N-for-O substitution at the (110)-plane 180° ferroelectric domain wall in o-phase (Pca2_1) Hf<sub>0.5</sub>Zr<sub>0.5</sub>O<sub>2</sub>, with the tetragonal pattern reversed and the polar layers in register, cations ordered in planes that alternate along c, charge -1, defect at (0.25, 0.75, 0.25) of the non-polar parent's cell, 3-fold O site, one defect per 74 Å² of wall
functional: r2SCAN+rVV10
smallest N bond length, most stable domain-wall configuration: 2.01 angstrom
Q<sub>B</sub>(N), lowest-energy site at the wall: -1.69 e
shortest bond distance around N in the more stable domain: 2.01 angstrom
net Bader charge of N in the lower-energy domain: -1.69 e

N in place of O at the 180° domain wall on (11-20) in R3c LiNbO3, the Y wall, charge -1, defect at (0.875, 0.25, 0.625) of the non-polar parent's rhombohedral cell, one defect per 82 Å² of wall
functional: r2SCAN+rVV10
smallest N bond length, most stable domain-wall configuration: 1.84 angstrom
Q<sub>B</sub>(N), lowest-energy site at the wall: -1.45 e
shortest bond distance around N in the more stable domain: 1.84 angstrom
net Bader charge of N in the lower-energy domain: -1.47 e